Relaxed structures from a DFT study of Hf at the coincidence interface of Mo(110) with Ru(0001)

They can include metastable forms and reference structures, such as a clean host or a free molecule. Learned potentials proposed many of the starting structures, and made any amorphous part.

A slab (HfMo90Ru64), relaxed in r2SCAN with the first 31 atoms held:
155
Lattice="-5.4571 -7.7175 0 11.8238 -2.5725 0 0 0 32.57" pbc="T T F"
Ru -0.761 -8.306 12.695
Ru -5.352 -7.652 12.705
Ru 6.519 -7.525 12.748
Ru 1.785 -7.045 12.729
Ru 4.373 -6.079 12.733
Ru -0.421 -5.485 12.729
Ru 6.843 -4.699 12.705
Ru 9.372 -3.754 12.748
Ru 4.515 -3.25 12.744
Ru -0.373 -2.723 12.733
Ru 2.247 -1.647 12.744
Ru 4.053 -8.742 12.829
Ru -2.884 -6.584 12.793
Ru 9.047 -6.485 12.829
Ru 7.027 -2.016 12.793
Ru 2.083 -4.283 12.865
Mo -3.232 -7.916 15
Mo 2.268 -7.928 15.035
Mo 4.991 -7.882 15.046
Mo 7.729 -7.918 15.009
Mo -0.414 -7.815 15.035
Mo 1.317 -5.367 15.029
Mo 6.769 -5.432 15.014
Mo -1.415 -5.324 15.035
Mo 4.04 -5.251 15.029
Mo 9.545 -5.314 15.046
Mo 0.519 -2.761 15.029
Mo 5.887 -2.788 15
Mo 11.263 -2.821 15.014
Mo 3.182 -2.73 15.032
Mo 8.598 -2.745 15.009
Hf 7.448 -6.341 4.624
Ru -3.604 -5.25 6.448
Ru 5.655 -8.874 6.481
Ru 0.886 -8.404 6.505
Ru -3.885 -7.897 6.5
Ru 3.391 -7.258 6.509
Ru -1.38 -6.778 6.507
Ru 5.806 -6.122 6.475
Ru 1.108 -5.639 6.501
Ru 8.429 -4.947 6.46
Ru 3.629 -4.545 6.502
Ru -1.147 -4.054 6.482
Ru 6.123 -3.393 6.478
Ru 1.318 -2.926 6.496
Ru 8.635 -2.281 6.503
Ru 3.853 -1.806 6.497
Ru -0.92 -1.309 6.513
Ru 4.075 -8.696 8.536
Ru -0.697 -8.232 8.515
Ru -5.451 -7.717 8.511
Ru 6.585 -7.574 8.539
Ru 1.793 -7.089 8.52
Ru -0.463 -5.483 8.515
Ru 6.817 -4.824 8.526
Ru 2.035 -4.347 8.527
Ru 4.533 -3.249 8.51
Ru -0.251 -2.757 8.522
Ru 7.049 -2.099 8.524
Ru 2.246 -1.638 8.513
Ru -2.949 -6.625 8.58
Ru 4.269 -5.969 8.582
Ru -2.742 -3.887 8.551
Ru 9.331 -3.695 8.578
Ru 5.653 -8.851 10.636
Ru 0.879 -8.373 10.632
Ru -3.844 -7.904 10.611
Ru 8.149 -7.748 10.624
Ru 3.369 -7.284 10.647
Ru -1.351 -6.78 10.639
Ru 5.912 -6.103 10.622
Ru 1.136 -5.616 10.605
Ru 8.411 -5.017 10.631
Ru 3.623 -4.539 10.646
Ru -1.165 -4.065 10.64
Ru 6.111 -3.356 10.602
Ru 1.316 -2.92 10.635
Ru 8.617 -2.282 10.63
Ru 3.82 -1.834 10.595
Ru -0.894 -1.28 10.634
Mo 6.792 -9.203 17.246
Mo -2.302 -6.62 17.243
Mo 7.699 -4.057 17.245
Mo 4.983 -4.045 17.247
Mo 1.341 -1.47 17.248
Mo 4.075 -1.465 17.246
Mo 6.798 -1.479 17.243
Mo 4.066 -9.2 17.252
Mo 0.434 -6.616 17.275
Mo 3.156 -6.614 17.258
Mo 5.886 -6.627 17.256
Mo 8.61 -6.625 17.254
Mo 10.431 -4.053 17.255
Mo -0.472 -4.048 17.259
Mo 2.253 -4.042 17.262
Mo -3.208 -7.908 19.474
Mo -0.478 -7.905 19.468
Mo 2.253 -7.911 19.473
Mo 4.978 -7.907 19.474
Mo 7.706 -7.911 19.471
Mo -1.394 -5.333 19.473
Mo 1.339 -5.335 19.479
Mo 4.069 -5.332 19.471
Mo 6.794 -5.339 19.468
Mo 9.525 -5.334 19.474
Mo 0.432 -2.76 19.472
Mo 3.162 -2.758 19.472
Mo 5.888 -2.763 19.474
Mo 8.612 -2.765 19.47
Mo 11.341 -2.766 19.468
Mo 1.337 -9.194 21.7
Mo 4.069 -9.194 21.702
Mo 6.796 -9.193 21.703
Mo -2.298 -6.623 21.7
Mo 0.43 -6.621 21.701
Mo 3.159 -6.621 21.705
Mo 5.886 -6.621 21.7
Mo 8.614 -6.62 21.702
Mo -0.48 -4.049 21.705
Mo 2.25 -4.049 21.703
Mo 4.98 -4.049 21.701
Mo 7.707 -4.049 21.703
Mo 10.435 -4.05 21.701
Mo 1.338 -1.474 21.7
Mo 4.068 -1.477 21.705
Mo -3.208 -7.907 23.945
Mo -0.48 -7.909 23.945
Mo 2.249 -7.908 23.945
Mo 4.977 -7.909 23.945
Mo 7.706 -7.907 23.943
Mo -1.389 -5.335 23.945
Mo 1.34 -5.333 23.946
Mo 4.068 -5.335 23.946
Mo 6.797 -5.335 23.945
Mo 9.524 -5.336 23.945
Mo 0.43 -2.763 23.946
Mo 3.159 -2.763 23.943
Mo 5.888 -2.762 23.945
Mo 8.615 -2.762 23.943
Mo 11.344 -2.762 23.946
Mo 1.34 -9.194 26.067
Mo 4.069 -9.193 26.069
Mo 6.796 -9.193 26.068
Mo -2.299 -6.621 26.067
Mo 0.43 -6.621 26.069
Mo 3.159 -6.621 26.066
Mo 5.888 -6.622 26.068
Mo 8.616 -6.62 26.069
Mo 2.247 -4.05 26.069
Mo -0.479 -4.048 26.067
Mo 4.976 -4.048 26.067
Mo 7.707 -4.049 26.067
Mo 10.434 -4.048 26.067
Mo 1.341 -1.477 26.067
Mo 4.068 -1.476 26.067
